We ran RPBE on ZrCuSi2(100) surface [P4/nmm] (7.4 Å thick film) and found that its work function is 4.21 eV.
We ran MACE-MPA-0 (machine-learned potential) on YBi3Se4 [Pm-3m] (remark: doubtful: the cell and its end members may not have kept one structure) and found that its energy of mixing from BiSe and YSe in the Fm-3m structure is 92.75 meV/atom.